Calculated properties

| Crystal | Symmetry | System | Functional | Remark | Result |
|---|---|---|---|---|---|
| Si4CGe3 | Pm | +1.2% uniaxial strain along [001] | rSCAN | - | computed band gap 0.00 eV |
| SnSi$_5$C$_6$ | P3m1 | - | PBE+rVV10L | doubtful: it includes the strain energy of another functional's geometry | energy of formation 0.00 eV/atom |